- Ag3Sn in Pmmn, D0a structure, axes b < c < a, in shear on (010) along [001], other stresses relaxed: DFT-r2SCAN strain energy (at 1.4% shear strain) 0.4 meV/atom, strain energy (at 3.5% shear strain) 2.2 meV/atom, strain energy (at 7% shear strain) 8.2 meV/atom, strain energy (at 8.8% shear strain) 12.2 meV/atom, strain energy (at 9.6% shear strain) 14.5 meV/atom, strain energy (at 10.5% shear strain) 16.7 meV/atom
- SrF₂ in Fm3̄m, No. 225, fluorite lattice, pulled along [110], free to deform laterally and in shear: DFT-r2SCAN (remark: past the first instability in r2SCAN) strain energy (at 15% tensile strain) 81.8 meV/atom, strain energy (at 17.5% tensile strain) 106.2 meV/atom, strain energy (at 20% tensile strain) 131.8 meV/atom, strain energy (at 22.5% tensile strain) 158.4 meV/atom, strain energy (at 25% tensile strain) 185.4 meV/atom, strain energy (at 27.5% tensile strain) 212.4 meV/atom
- Ru in P6₃/mmc, No. 194, ordered substitutional alloy with Li occupying 1/16 of the Ru sites, neutral Ru₁₅Li supercell, space group P6̄m2, uniaxial tension along [0001], all other stress components relaxed: DFT-r2SCAN (remark: run without spin, though a magnetic state lies lower at the highest stress) strain energy (at 15% tensile strain) 271.2 meV/atom, strain energy (at 17.5% tensile strain) 332.3 meV/atom, strain energy (at 20% tensile strain) 391.4 meV/atom
- Co in Fm-3m, in tension along [111], other stresses relaxed: DFT-PBEsol strain energy (at 1% tensile strain) 1.4 meV/atom, strain energy (at 2.5% tensile strain) 8.0 meV/atom, strain energy (at 5% tensile strain) 29.7 meV/atom, strain energy (at 7.5% tensile strain) 62.8 meV/atom, strain energy (at 10% tensile strain) 105.2 meV/atom
- NiAl in Pm-3m, in shear on (112) along [11-1], other stresses relaxed: DFT-r2SCAN (remark: past the first instability in r2SCAN) strain energy (at 14% shear strain) 50.0 meV/atom, strain energy (at 17.5% shear strain) 80.6 meV/atom, strain energy (at 21% shear strain) 118.1 meV/atom, strain energy (at 24.5% shear strain) 161.6 meV/atom, strain energy (at 28% shear strain) 208.9 meV/atom, strain energy (at 31.5% shear strain) 257.4 meV/atom
- W in Im3̄m, No. 229, ordered substitutional alloy with Rh occupying 1/16 of the W sites, uncharged W₁₅Rh ordered cell, symmetry Pm-3m, pulled along [100] under uniaxial stress: DFT-r2SCAN strain energy (at 1% tensile strain) 1.9 meV/atom, strain energy (at 2.5% tensile strain) 11.2 meV/atom, strain energy (at 5% tensile strain) 41.5 meV/atom, strain energy (at 7.5% tensile strain) 85.8 meV/atom, strain energy (at 10% tensile strain) 139.1 meV/atom, strain energy (at 12.5% tensile strain) 196.4 meV/atom